{"compound": "WMoSe4", "space_group": "No. 35", "method": "r²SCAN", "remark": "doubtful: it includes the strain energy of another functional's geometry", "ΔE_f [eV/atom]": -0.69}
{"compound": "Zr3Pt4As4", "space_group": "No. 121", "method": "r²SCAN+D3(BJ)", "ΔE_f [eV/atom]": -0.92}
{"compound": "V6NiSi", "space_group": "No. 200", "method": "SevenNet-l3i5 (machine-learned potential)", "ΔE_f [eV/atom]": -0.32}
{"compound": "BaB2GeO6", "space_group": "No. 148", "method": "RPA@r²SCAN", "ΔE_f [eV/atom]": -2.61}
{"compound": "K2LiCuPbO4", "space_group": "Cm", "method": "PBEsol", "ΔE_f [eV/atom]": -1.19}
{"compound": "Y2MnS4", "space_group": "No. 227", "method": "rSCAN", "remark": "doubtful: it includes the strain energy of another functional's geometry", "ΔE_f [eV/atom]": -2.03}
{"compound": "Hf3SnS5Se3", "space_group": "No. 156", "method": "r²SCAN+D3(BJ)", "ΔE_f [eV/atom]": -1.48}
{"compound": "Ba2PrRuO6", "space_group": "No. 123", "method": "MACE-MPA-0 (machine-learned potential)", "ΔE_f [eV/atom]": -2.38}